DFT results

GaSb in F-43m, Fe on Ga's site at the Sb core of the 30° Shockley partial, Burgers vector 1/6⟨112⟩, line along ⟨110⟩, glide plane (111), core structure: glide set, with its core atoms paired along the line, one defect per 17.3 Å of line; r2SCAN meta-GGA (remark: this method missed its lab check in Si; includes the potential of a charged line, which depends on the cell); binding energy to the dislocation in charge state -1 (positive = attractive) 0.44 eV
Ta in Im-3m, Rh substituting for Ta at a ⟨100⟩ edge dislocation, ⟨100⟩(011) slip system, dislocation line along ⟨011⟩, one defect every 9.3 Å along the dislocation; RPBE on PBEsol geometries (remark: the same calculation in r2SCAN missed its lab check); binding energy to the dislocation (positive = attractive) 0.84 eV
GaP in F-43m, Zn_Ga substitutional defect in the Ga core of a pure-edge Lomer dislocation, Burgers vector 1/2⟨110⟩, line along ⟨110⟩, glide plane (001), core structure: 5/7 ring, one defect per 15.4 Å of line; r2SCAN meta-GGA (remark: this method missed its lab check in Si; may be much too strong, as the cell's other dislocations add to the shear; includes the potential of a charged line, which depends on the cell; the crystal between the cell's cores is strongly sheared); binding energy to the dislocation in charge state -1 (positive = attractive) 0.06 eV
SiC in F-43m, O interstitial at the C-core 90° Shockley partial dislocation, Burgers vector 1/6⟨112⟩, line along ⟨110⟩, glide plane (111), core structure: glide set, with the double-period reconstruction, one defect per 12.3 Å of line; HSE06 on r²SCAN geometries (remark: the same calculation in r2SCAN missed its lab check in Si; the core shifts or is rebuilt, so it depends on the defects' spacing); segregation energy from the bulk (charge state 0) to the dislocation core (charge state +2), Fermi level at mid-gap, sign chosen so that positive means attraction 4.62 eV
Si in Fd-3m, interstitial Na at the perfect 60° dislocation, Burgers vector 1/2⟨110⟩, line along ⟨110⟩, glide plane (111), core structure: glide set, with a 5/7 ring and its core atoms paired along the line, one defect per 15.4 Å of line; HSE06 on r²SCAN geometries (remark: the same calculation in r2SCAN missed its lab check); segregation energy to the dislocation with E_F at VBM + 0.23 eV, sign chosen so that positive means attraction 1.92 eV; segregation energy to the dislocation with E_F at VBM + 0.73 eV, sign chosen so that positive means attraction 1.92 eV
GaN in P6_3mc, Ca_Ga at an (a+c)-type threading mixed dislocation, Burgers vector b = 1/3⟨11-23⟩, ξ ∥ [0001], glide plane (1-100), most stable core structure found, defect spacing of 10.4 Å along the dislocation line; r2SCAN meta-GGA (remark: this method missed its lab check in Si; may not be converged with the cell's size; the clean core glided as it trapped holes); segregation energy to the dislocation with E_F at VBM + 0.5 eV, sign chosen so that positive means attraction 2.91 eV; segregation energy to the dislocation with E_F at VBM + 1.99 eV, sign chosen so that positive means attraction 2.50 eV
ZnSe in F-43m, Fe on Zn's site at the Se core of the 30° Shockley partial, Burgers vector 1/6⟨112⟩, line along ⟨110⟩, glide plane (111), lowest core structure found, one defect per 16.0 Å of line; dielectric-dependent r²SCAN hybrid on r²SCAN geometries (remark: the same calculation in r2SCAN missed its lab check in Si); binding energy to the dislocation in charge state 0 (positive = attractive) 0.16 eV
Nb in Im-3m, substitutional Au (Nb site) at the 1/2⟨111⟩ dislocation of edge character, slip vector 1/2⟨111⟩ on (110), line sense along ⟨112⟩, one defect per 8.0 Å of dislocation length; RPBE on PBEsol geometries (remark: the same calculation in r2SCAN missed its lab check in other metals; only the best place tried, as it's hardly bound or is repelled); binding energy to the dislocation (positive = attractive) 0.01 eV
GaAs in F-43m, interstitial Zn at the As core of the Frank partial of vacancy type, Burgers vector 1/3⟨111⟩, line along ⟨110⟩, fault plane (111), lowest core structure found, one defect per 16.0 Å of line; HSE06 on r²SCAN geometries (remark: the same calculation in r2SCAN missed its lab check in Si); segregation energy from the bulk (charge state +2) to the dislocation core (charge state 0), Fermi level at mid-gap, sign chosen so that positive means attraction 2.19 eV; binding energy to the dislocation in charge state +2 (positive = attractive) 1.89 eV; binding energy to the dislocation in charge state 0 (positive = attractive) 2.40 eV
Al in Fm-3m, aluminum interstitial at the 60-degree dislocation with a 1/2⟨110⟩ Burgers vector, slip vector 1/2⟨110⟩ on (111), line sense along ⟨110⟩, one defect per 8.5 Å of dislocation length; RPBE on PBEsol geometries (remark: the same calculation in r2SCAN missed its lab check; may not be converged with the cell's size); binding energy to the dislocation (positive = attractive) 2.20 eV
Ge in Fd-3m, interstitial Cu at the 90° Shockley partial, Burgers vector 1/6⟨112⟩, line along ⟨110⟩, glide plane (111), core structure: glide set, with the single-period reconstruction, one defect per 16.1 Å of line; r2SCAN meta-GGA (remark: this method missed its lab check in Si; the clean core has a lower form, which was corrected for); segregation energy from the bulk (charge state +1) to the dislocation core (charge state -1), Fermi level at mid-gap, sign chosen so that positive means attraction 0.81 eV; binding energy to the dislocation in charge state +1 (positive = attractive) 0.48 eV
AlAs in F-43m, interstitial Cu at the Al core of the 90° Shockley partial, Burgers vector 1/6⟨112⟩, line along ⟨110⟩, glide plane (111), core structure: glide set, with the double-period reconstruction, one defect per 16.1 Å of line; HSE06 on r²SCAN geometries (remark: the same calculation in r2SCAN missed its lab check in Si; includes the potential of a charged line, which depends on the cell); binding energy to the dislocation in charge state +1 (positive = attractive) 0.92 eV